Computed values

At the GLLB-SC level, Pb$_{2}$Ti$_{4}$O$_{9}$F$_{2}$ (C2/m) (-2% isotropic strain within the (010) plane) shows an electron effective mass of 2.04 electron masses.

At the GGA-PBEsol level, LaMnPdSb2 (P4/nmm) shows a magnetic moment of 0.5 μB per atom.

At the r²SCAN level, Au$_{5}$FCl$_{4}$ (I4/mmm) shows a volume of 28 Å³ per atom.

At the r2SCAN+rVV10 level, V2Se3Te (R3m) shows a formation energy of -0.7 eV per atom.

According to SevenNet-0 (machine-learned potential), Sc$_{4}$Ru$_{2}$NiGa (R$\bar{3}$m) has a shear modulus (Hill average) of 30.21 GPa, a Young's modulus (Hill average) of 83.77 GPa, an elastic constant C11 of 171.7 GPa, an elastic constant C12 of 110.5 GPa, an elastic constant C13 of 101.6 GPa and an elastic constant C33 of 143.7 GPa.

At the HSE level, BeCN2 (I-42d) (-0.75% biaxial strain in the (001) plane) shows a lattice constant a of 7.700 Å, a lattice constant c of 5.049 Å, a density of 2.176 g/cm³, a mean distance to the nearest neighbour of 1.343 Å, a shortest distance from C to its first shell of neighbours of 1.218 Å and a longest distance from C to its first shell of neighbours of 1.218 Å.

At the WC level, Ga$_{2}$Al$_{3}$PAs$_{4}$ (Imm2) shows a formation energy of -0.4 eV per atom.

At the r²SCAN level, La$_{2}$FeAlO$_{6}$ (C2/m) shows a volume of 12 Å³ per atom.